First-principles data

According to rev-vdW-DF2, molybdenum diphosphide [#36] has a maximum phonon frequency without LO-TO splitting of 520 cm⁻¹, an E$_{ZPE}$ of 0.055 eV per atom and a vibrational entropy S$_{vib}$(298 K), per mol f.u. of 60.0 J/(mol K).
According to HISS, N on O's site in amorphous In-Ga-Zn oxide (In:Ga:Zn = 3:2:1) (at an O site originally bonded to Ga at 1.97 Å, In at 2.12 Å, In at 2.19 Å, In at 2.22 Å) (remark: a learned potential made the glass; not checked against measurements, and a related check on crystals missed; a single hole may be bound too weakly; one site in one model) has an E$_{c}$ − ε(+1/0) of 1.57 eV, an E$_{c}$ − ε(0/−1) of 0.92 eV, an ε(+1/0) − E$_{v}$ of 1.78 eV and an ε(0/−1) − E$_{v}$ of 2.44 eV.
According to transition-state theory on optB88-vdW//r2SCAN+rVV10, tricarbonyl(cycloheptatriene)molybdenum adsorbed on amorphous SiO$_{2}$ with 4.1×10¹⁴ OH/cm² (supercell area of 1.45 nm²) (remark: not checked against measurements; one patch of a glass that a learned potential made; the slab has a lower form) has an Arrhenius E$_{a}$ for molecular desorption at 250 °C of 1.28 eV, a decadic logarithm of the molecular desorption rate constant in s⁻¹ at 150 °C of 4.0, a decadic logarithm of the molecular desorption rate constant in s⁻¹ at 250 °C of 6.9, a decadic logarithm of the molecular desorption rate constant in s⁻¹ at 350 °C of 8.8 and a decadic logarithm of the molecular desorption rate constant in s⁻¹ at 450 °C of 10.2.
According to r2SCAN with HSE06 band edges, vanadium on the Si site in α-silicon nitride (6c Wyckoff site, 4 N neighbors, mean distance 1.74 Å) (remark: less sure for a partly filled d or f shell; the carriers may be the host's own; a charge may not be stable; the host's gap may be too narrow; this method missed its lab check) has an ε(−1/−2) − E$_{v}$ of 5.75 eV and an E$_{c}$ − ε(−1/−2) of 0.38 eV.